DFT results

Within HSE06, an O vacancy with added N near the interface of monoclinic HfO2(001) on amorphous SiO2 (0.6 Å into the amorphous SiO2 from interface 1) (remark: one site in one model; includes a wider rearrangement of the stack; its depth differs with its charge; this method missed its lab check) is found to have a trap energy above the monoclinic HfO2 valence band, +3/+2 transition of 1.32 eV.